Computed values

We ran r²SCAN+rVV10 on a shorted capacitor of polar (Pca21) Hf0.5Zr0.5O2 (001) on Ti-ended TiN(111) and under Al(111) (8 cation planes thick, ordered alloy, rock-salt TiN and fcc Al strained to fit the film, abrupt single-domain model, polarization counted from cubic fluorite, polarized away from the top interface, at the interface that the polarization points away from) (remark: not checked against measurements; the top electrode is strained by up to 6.9%; an electrode reconstructed; the film became distorted at an interface) and found that its interfacial O–Al contact density (O in the film, Al in the electrode) is 7.6 per nm², its shortest contact distance between film O and electrode Al atoms is 1.78 Å, its average length of interfacial contacts between O atoms of the film and Al atoms of the electrode is 1.79 Å, its interfacial Zr–Al contact density (Zr in the film, Al in the electrode) is 11.4 per nm², its shortest contact distance between film Zr and electrode Al atoms is 3.32 Å and its average length of interfacial contacts between Zr atoms of the film and Al atoms of the electrode is 3.40 Å.

We ran r²SCAN+rVV10 on a short-circuited capacitor of tetragonal P4mm PbTiO₃ (001) between a SrO-terminated SrRuO₃(001) bottom electrode and an Al(001) top electrode (17 cation planes thick, ending in TiO2, cubic perovskite SrRuO3 and fcc Al strained to fit the film, abrupt single-domain model, polarized away from the top interface, reached by spontaneous reversal from the opposite polarity, at the interface that the polarization points away from) (remark: not checked against measurements; an electrode reconstructed; the film reconstructed here) and found that its interfacial O–Al contact density (O in the film, Al in the electrode) is 13.3 per nm², its shortest contact distance between film O and electrode Al atoms is 1.84 Å, its average length of interfacial contacts between O atoms of the film and Al atoms of the electrode is 1.84 Å, its interfacial Ti–Al contact density (Ti in the film, Al in the electrode) is 26.6 per nm², its shortest contact distance between film Ti and electrode Al atoms is 3.00 Å and its average length of interfacial contacts between Ti atoms of the film and Al atoms of the electrode is 3.00 Å.